First-principles data

## near-interfacial oxygen vacancy in the Al$_2$O$_3$/GaN(0001) system, 1.7 Å deep in a-Al$_2$O$_3$ on N-face GaN (000$\bar{1}$), interface 2, 3 Al neighbours
HSE06 hybrid DFT results
remark: one site in one model; the defect moves or rebonds away from this site; a lower structure may be missing; this method missed its lab check; includes rebonding
mass-weighted displacement ΔQ between the charge states (+2/0): 8.4 amu^½ Å

## outdiffusion of nitrogen at the NiSi$_2$(111) surface with Si termination, 2.0 N atoms/nm², from the most stable subsurface site within 2.58 Å of the surface to the most stable surface site
BEEF-vdW on rescaled rev-vdW-DF2 geometries results
remark: not checked against measurements; a whole plane shifted sideways, so it may depend on the slab's size
overall barrier (without zero-point energy): 0.75 eV

## anatase TiO2 (I41/amd), Al on Ti's site next to F on O's site, in its lowest form at each charge
r2SCAN meta-GGA results
remark: not checked against measurements
relaxation volume (charge 0): -2.8 Å³
slope of the formation energy with tensile biaxial strain in the (001) plane (charge 0): 21 meV/%
slope of the formation energy with tensile strain under uniaxial stress along [100] (charge 0, minimum over orientations): 3 meV/%
slope of the formation energy with tensile strain under uniaxial stress along [100] (charge 0, maximum over orientations): 14 meV/%

## adsorbed SiI on the Si-terminated (111) surface of C54-phase TiSi$_2$ at a preadsorbed Si coverage of 17.6 atoms nm⁻², periodic surface cell of 1.36 square nanometres
RPBE//rev-vdW-DF2 results
remark: the same calculation in rev-vdW-DF2 missed its lab check on clean surfaces; the surface itself rearranges; the layer rearranges into a lower form than its reference; the layer has a lower arrangement that the search missed; the search may have missed a lower arrangement of the layer
formation energy (against SiH4(g), HI(g) and H2(g)): -1.24 eV
change in adsorption energy from the clean surface (positive if weaker): -0.72 eV

## amorphous In-Ga-Zn-O (In:Ga:Zn = 1:3:6), Zn atom (bonded to 4 O; 3.62 Å from the defect) at an O vacancy (charge +2; the missing O was bonded to 1 In and 2 Zn; nearest metals In at 2.3 Å, Zn at 2.6 Å, Zn at 2.9 Å, Zn at 2.9 Å and Zn at 3.1 Å)
r2SCAN meta-GGA results
remark: such values missed their lab check; a learned potential made the glass
quadrupole coupling C_Q of ⁶⁷Zn: 25.5 MHz
field-gradient asymmetry η: 0.76

## reduced-density amorphous InGaZnO$_4$ (ρ = 5.53 g cm⁻³), metal with a share of the trapped electrons at an O vacancy holding one H (charge -1; with two electrons trapped on metals)
LAK on r2SCAN geometries results
remark: such values missed their lab check, which had only other elements; a learned potential made the glass; some sites may ionize in a larger cell; some sites aren't minima in HSE06; some sites include a lasting rearrangement of the glass; most sites are probably less stable than at charge +1
size of the quadrupole coupling C_Q of ¹¹⁵In (mean over 26 sites where that is In): 342 MHz
size of the quadrupole coupling C_Q of ¹¹⁵In (lowest of 26 sites where that is In): 174 MHz
size of the quadrupole coupling C_Q of ¹¹⁵In (highest of 26 sites where that is In): 579 MHz
scatter (1σ) of the size of the quadrupole coupling C_Q of ¹¹⁵In (over 26 sites where that is In): 114 MHz
size of the quadrupole coupling C_Q of ¹¹⁵In (mean over the 10 sites where it's bonded to 3 O): 373 MHz
size of the quadrupole coupling C_Q of ¹¹⁵In (mean over the 11 sites where it's bonded to 4 O): 286 MHz

## amorphous form of In$_2$O$_3$, In atom (bonded to 4 O; to 5 O without the defect; 2.62 Å from the defect) at an O vacancy (charge +2; the missing O was bonded to 3 In; nearest metals In at 2.4 Å, In at 2.6 Å, In at 2.8 Å, In at 3.8 Å and In at 3.9 Å)
r2SCAN meta-GGA results
remark: such values missed their lab check, which had only other elements; a learned potential made the glass
quadrupole coupling C_Q of ¹¹⁵In: 252 MHz
field-gradient asymmetry η: 0.26

## α-quartz SiO$_2$(0001) with a silanol number of 9.7 OH/nm² (all geminal), etch step (*O)2SiF2 + NH3(g) → (*O)SiF2(NH2) + *OH (NH3 breaking the Si-O back bond), lateral cell size: 1.44 nm²
r2SCAN+rVV10 results
remark: charges from the smooth valence density
Bader charge of the reacting O atom at the transition state: -1.54 e
Bader charge of the reacting Si atom at the transition state: 3.24 e
Bader charge of the reacting N atom at the transition state: -1.58 e
Bader charge of the reacting H atom at the transition state: 0.55 e

## TiAl (P4/mmm), free-standing 0.92 nm thick (111) film, indices of the four-atom cell, 4 atomic layers, 300 K, current along [11-2]
RPBE on rescaled r2SCAN geometries results
remark: not checked against measurements; functionals differ widely on its moments
ballistic conductance per width: 5.69 G₀/nm
ballistic conductance per cross-sectional area: 0.471 ×10¹⁵ S/m²
ratio to the bulk's ballistic conductance per area: 0.590
ratio to the bulk's conductivity (at the same constant relaxation time): 0.413
share of the ballistic conductance in the majority spin channel: 57 %

## hydroxylated monoclinic ZrO2(-111), with 4.5 bridging OH per nm², reaction O-[C3H9Si]* + Ru(EtCp)2 → O-Ru(EtCp)* + [C3H9Si]EtCp (Ru(EtCp)2 = bis(ethylcyclopentadienyl)ruthenium) at a full inhibitor layer of (dimethylamino)trimethylsilane (bound by SiMe3(NMe2) + H* → SiC3H9* + C2H7N; 3.0 per nm²), 1.33 nm² cell, gas at 10 Pa
transition-state theory on optB88-vdW//r2SCAN+rVV10 results
remark: not checked against measurements; from a constrained structure, not a true saddle; the final products' energy is unknown; with estimated vibrations
log10 of the net rate per site in s⁻¹, ignoring competing reactions (150 °C): -66.6
log10 of the net rate per site in s⁻¹, ignoring competing reactions (250 °C): -54.2
log10 of the net rate per site in s⁻¹, ignoring competing reactions (350 °C): -45.8

## alpha-Al2O3 (R-3c), C on O's site next to Ga on Al's site, charge +2, C1 symmetry
PBEsol at r2SCAN's lattice results
mean distance from C to 2 O neighbours (for the defect's C): 1.520 Å

## WC (P$\bar{6}$m2), H$_\text{i}$ diffusion
PBEsol on rescaled r2SCAN geometries results
remark: not checked against measurements
migration barrier for diffusion along [001] (without zero-point energy): 0.50 eV
migration barrier for diffusion along [001] (with zero-point energy from r2SCAN): 0.38 eV

## dissociative electron capture by CS to give C + S⁻ in the gas phase
ωB97M-V//ωB97X-D3(BJ) results
remark: not checked against measurements
thermochemical threshold energy at 0 K: 5.22 eV

## otherwise clean Si(001)-(2×1) with all first-layer atoms being Ge, reaction SiH2CH3* → SiH2* + CH3* (decomposition of an adsorbed fragment; the group's CH3 moves to a surface Ge atom that is two bonds from its site, and its Si atom bonds to a surface Ge atom that is two bonds from its site) at the two atoms of one dimer (Ge-SiH2CH3 and Ge-H), 2.36 nm² simulation cell
transition-state theory on rev-vdW-DF2//r2SCAN+rVV10 results
remark: r2SCAN+rVV10 missed its lab check on barriers; a state with two lone dangling bonds may have a lower, spin-polarized form; a structure isn't fully relaxed
log10 of the rate constant of crossing the barrier in s⁻¹ (400 °C): -0.3
log10 of the rate constant of crossing the barrier in s⁻¹ (600 °C): 2.5
log10 of the rate constant of crossing the barrier in s⁻¹ (800 °C): 4.2
log10 of the rate constant of crossing the barrier in s⁻¹ (1000 °C): 5.4

## gaseous GaMe2(dmp), name: (3-dimethylaminopropyl)dimethylgallium
ωB97X-D3(BJ) results
largest C-Ga-N angle: 104 degrees

## nitrogen substituting for oxygen in amorphous gallium zinc oxide with Ga:Zn = 1:2, O site with Ga–O = 1.89 Å and Zn–O = 1.96, 2.01, 2.02 Å before defect formation
HSE06 hybrid DFT results
remark: a learned potential made the glass; not checked against measurements, and a related check on crystals missed; one site in one model
transition level above valence band (+1/-1): 1.95 eV

## aqueous species Mn(OH)$_4$²⁻, tetrahedral, sextet
ωB97M-V/SMD//B3LYP-D4 with no outer waters results
HOMO energy: -7.702 eV
LUMO energy (may be a diffuse state): 0.874 eV
continuum solvation energy: -947.8 kJ/mol
dipole moment (about the center of mass): 4.83 D

## Cl-covered W(110) (5.3 Cl atoms per nm² on the terrace), etch step *WOCl + *Cl → WOCl2(g) (the W is an adatom, and takes Cl from the terrace), in-plane supercell area: 1.13 nm2
RPBE//r2SCAN+rVV10 results
remark: not checked against measurements
activation barrier: 0.59 eV
reverse barrier (from the adsorbed products): 0.13 eV

## B2 AuZn (Pm$\bar{3}$m)
GGA-PBEsol results
remark: not checked against measurements; the lattice has imaginary phonons at 295 K in one or more functionals
product ρλ of resistivity and mean free path (constant mean free path): 8.16 ×10⁻¹⁶ Ω m²

## gas-phase reaction WF6 + SiF(OH)(OSiH3)2 → W(OSiF(OSiH3)2)F5 + HF, second reactant: a molecular model of a silanol beside a fluoride; surface modeled: silica
ωB97X-D3(BJ) results
activation entropy at 298 K and 1 bar (from separated reactants, singlet path): -202.2 J/(mol K)
zero-point contribution to the activation enthalpy (from separated reactants, singlet path): 0.1 kJ/mol

## O interstitial in a stack of amorphous ZrO$_2$ between two TiN(001) electrodes, d = 1.9 Å from the electrode's outermost plane, interface 1, 8.6×10¹³ cm^-2
GGA-PBEsol results
remark: one site in one model; includes another atom's leaving its site; includes a wider rearrangement of the stack; the oxide holds a little charge at the Fermi level; only its sign was checked against measurements
shift of the electron barrier (positive if the effective work function rises): 0.10 eV

## S substituting for Si at the coincidence interface of C54 TiSi2(001) with Ru(0001), one solute atom every 0.79 nm², ruthenium strained 2% and 1.4% to fit a 1:3 ratio of surface cells at 29.9° rotation, in the setting with a shortest and c longest
r2SCAN meta-GGA results
remark: not checked against measurements; an idealized interface, with no sites tried inside the Ru; the conductor would break within itself first
free-surface segregation energy from a substitutional site in bulk TiSi2 (negative if bound) (solute on the TiSi2 fracture surface): -1.62 eV

## CdSnO$_3$ (perovskite), space group Pnma, zero stress, pseudocubic axes with a ≤ b ≤ c
PBEsol on r2SCAN+rVV10 geometries results
remark: not checked against measurements
mean Born effective charge of O along a: -2.27 e
mean Born effective charge of O along b: -2.27 e
mean Born effective charge of O along c: -2.25 e

## In-Zn-O in the amorphous phase (In:Zn at. ratio 1:5), O atom (neighbours Zn at 1.99 Å (which has 4 O), Zn at 2.00 Å (3 O), Zn at 2.01 Å (4 O), Zn at 2.15 Å (4 O); 2.68 Å from the defect) at an O vacancy (charge +1; the missing O was bonded to 4 Zn; nearest metals Zn at 1.8 Å, Zn at 2.1 Å, Zn at 2.3 Å, Zn at 2.6 Å and Zn at 3.6 Å)
LAK on r2SCAN geometries results
remark: not checked against measurements; a learned potential made the glass; it may ionize in a larger cell; this form is never the stable one in HSE06
isotropic ¹⁷O hyperfine coupling: -46.3 MHz
principal ¹⁷O hyperfine value (smallest in size): -39.2 MHz
principal ¹⁷O hyperfine value (middle in size): -39.3 MHz
principal ¹⁷O hyperfine value (largest in size): -60.4 MHz

## the aqueous conversion of [Ru(C6H12NO4)(H2O)2]²⁺ (octahedral, doublet, ligand bound by 2 alcohol OH, 1 amine N and 1 carboxyl O, protonated at coordinated alcohol O ×2) to [Ru(C6H12NO4)(H2O)3]²⁺ (octahedral, doublet, ligand bound by 1 alcohol OH, 1 amine N and 1 carboxyl O, protonated at alcohol O and coordinated alcohol O), balanced by liquid water; ligand, in any protonation state: bicinate
r2SCAN-D4/SMD//B3LYP-D4 with no outer waters results
remark: not checked against measurements
standard Gibbs energy change at 25 °C: -6.1 kJ/mol

## Cu(111) (clean surface), O atom (bonded to O, and to 2 Cu of the surface; one of 2 alike) of intact adsorbed O2, adsorbate coverage of 1.14 per nm²
r2SCAN on r2SCAN+rVV10 geometries results
Bader charge of O (ground state): -0.55 e
Bader charge of O (with the core hole, counting its charge): -0.42 e
adsorbate's gain of Bader electrons with the core hole (which overstates the charge transfer): 0.78

## 1.0×10²¹ cm⁻³ B-doped SiC (polytype 4H, P63mc, C-site dopant fraction 2.08%), uncharged dopants in a regular array, each on a quasi-cubic site next to 4 silicon atoms, r2SCAN lattice as before doping, 3m symmetry at the dopant, SOC ignored
r2SCAN meta-GGA results
remark: the same calculation in HSE06 missed its lab check; another form is close in energy, and other methods may prefer it
optical effective mass (undoped host with as many holes in rigid bands): 1.08 m_e
unscreened plasma energy (undoped host with as many holes in rigid bands): 1.13 eV

## free-standing (100) slab of antipolar orthorhombic (Pbca) Hf$_{0.5}$Zr$_{0.5}$O$_2$ with 8 cation layers, indices based on a 10.0 × 5.2 × 5.1 Å unit cell, layered Hf/Zr ordering, bare surfaces
LDA on r2SCAN+rVV10 geometries results
remark: not checked against measurements
surface energy (mean of both faces): 2.1 J/m2
energy relative to the bulk monoclinic (P21/c) phase: 451.4 meV per cation
energy of the crystal that it was cut from relative to the bulk monoclinic (P21/c) phase: 26.8 meV per cation
magnitude of the difference between its faces' vacuum levels: 0.00 eV

## gas-phase reaction SnF4(NMe3) → SnF4 + NMe3
a collision-limit estimate on PBE0-D3(BJ) results
remark: not checked against measurements
log10 of an upper bound on the high-pressure rate constant in s⁻¹ (200 °C): 3.9
log10 of an upper bound on the high-pressure rate constant in s⁻¹ (300 °C): 6.5
log10 of an upper bound on the high-pressure rate constant in s⁻¹ (400 °C): 8.2

## m-Hf$_{0.5}$Zr$_{0.5}$O$_2$ (space group P21/c) with substitutional Y at 6.25% and Sc at 6.25% of cation sites plus charge-compensating vacancies at 3.12% of O sites, zero stress, one Hf$_{14}$Zr$_{14}$Y$_2$Sc$_2$O$_{62}$ special quasirandom structure (SQS)
DFT-LDA results
mean static permittivity (at fixed strain): 17.7
lowest principal static permittivity (at fixed strain): 15.1
middle principal static permittivity (at fixed strain): 18.2
highest principal static permittivity (at fixed strain): 19.9

## single interstitial Mg atom in a-Zr$_2$Al$_2$O$_7$, E$_F$ at midgap
PBEsol on r2SCAN geometries results
remark: not checked against measurements; a learned potential made the glass
most stable charge state: 2 e

## SiGe (F-43m) with P on 3.7% of the Ge sites (8.7×10²⁰ cm⁻³), ordered alloy, periodic array of neutral dopants, at the undoped r2SCAN lattice, no spin-orbit coupling
TASK on r2SCAN geometries results
remark: not checked against measurements
number of free electrons per dopant: 1